Simulation summary

According to DD-RSH-CAM, the point defect Ag_i in rock-salt lead selenide (space group Fm-3m, no. 225) (remark: a lower state may be missing; this method missed its lab check) has an upper limit of the stable charge-state range of 1 e and a lowest stable charge state of 0.00 e.